Zn2MnNbO6 [P1] by r2SCAN+U -> C45 -4.3 GPa, C46 0.0 GPa, C56 3.2 GPa
Bi1 In2 Pd9 [#123] by DFT (r2SCAN) -> C11 187 GPa, C12 142 GPa, C13 137 GPa, C33 187 GPa, C44 64.6 GPa, C66 65.5 GPa
HfZr4N5 [I4/m] by DFT (r2SCAN) -> C11 522 GPa, C12 155 GPa, C13 120 GPa, C33 568 GPa, C44 126 GPa, C66 155 GPa
Pt1 Te6 Ti3 [#148] by DFT (r2SCAN) -> C15 8.2 GPa
Sr2PdAg [P21/m] by DFT (r2SCAN) -> C46 -0.2 GPa
weberite-type Pr3NbO7 by DFT (r2SCAN) -> C11 274 GPa, C12 98.0 GPa, C13 124 GPa, C22 186 GPa, C23 50.8 GPa, C33 267 GPa
P6 Sc1 Zr5 [#12] by DFT (r2SCAN) -> C11 237 GPa, C12 69.8 GPa, C13 98.3 GPa, C22 238 GPa, C23 98.1 GPa, C33 209 GPa
BaRu2Ge2B [P4/mmm] by DFT (r2SCAN) -> C11 298 GPa, C12 74.5 GPa, C13 44.8 GPa, C33 89.6 GPa, C44 53.8 GPa, C66 94.2 GPa
Cr1 Mn1 Se4 V1 [#8] by DFT (r2SCAN) -> C11 111 GPa, C12 44.2 GPa, C13 43.3 GPa, C22 127 GPa, C23 47.7 GPa, C33 126 GPa
MgZn3Al12 [P4/mmm] by DFT (r2SCAN) -> C11 119 GPa, C12 70.4 GPa, C13 66.0 GPa, C33 124 GPa, C44 36.6 GPa, C66 38.6 GPa
Mg1 Nb2 O8 V2 [#5] by r2SCAN+U -> C44 29.1 GPa, C55 53.1 GPa, C66 39.7 GPa, C15 -7.3 GPa, C25 -6.3 GPa, C35 -9.7 GPa
Ba1 Co1 Mn1 P2 [#119] by DFT (r2SCAN) -> C11 139 GPa, C12 14.3 GPa, C13 37.6 GPa, C33 107 GPa, C44 43.8 GPa, C66 56.6 GPa
Ag4 Ca3 Sr1 [#25] by DFT (r2SCAN) -> C11 43.5 GPa, C12 29.6 GPa, C13 26.3 GPa, C22 58.0 GPa, C23 30.9 GPa, C33 49.9 GPa
Ge2 Pt1 Zr2 [#12] by DFT (r2SCAN) -> C46 10.6 GPa
Co1 Ga8 Tb2 [#123] by DFT (r2SCAN) -> C11 171 GPa, C12 42.9 GPa, C13 45.9 GPa, C33 169 GPa, C44 51.5 GPa, C66 51.3 GPa
La4 Ru1 S1 Se2 [#10] by r2SCAN+rVV10 -> C44 36.0 GPa, C55 46.1 GPa, C66 28.9 GPa, C15 -19.6 GPa, C25 11.7 GPa, C35 -8.5 GPa